Computed values

gaseous MoCl4(OtBu)⁺, singlet, rearranged, cation of: (tert-butoxo)tetrachloromolybdenum / ωB97X-D3(BJ) / Mo-Cl distance (min.): 2.189 Å / d(Mo–O): 1.624 Å
gaseous MoCl2(PMe3)2⁻, doublet, anion of: dichlorobis(trimethylphosphine)molybdenum / ωB97X-D3(BJ) (remark: a ground state's spin is unsure) / shortest centre–ligand Mo–Cl bond distance: 2.408 Å / center-to-ligand d_max(Mo–Cl): 2.454 Å / shortest centre–ligand Mo–P bond distance: 2.242 Å / center-to-ligand d_max(Mo–P): 2.284 Å / Cl–Mo–Cl angle: 139 degrees / smallest angle between Mo–Cl and Mo–P bonds at the same Mo atom: 89 degrees
gaseous MoCl5(SMe)⁺, doublet, rearranged, cation of: pentachloro(methanethiolato)molybdenum / ωB97X-D3(BJ) / Mo-Cl distance (min.): 2.159 Å / d(Mo–S): 2.533 Å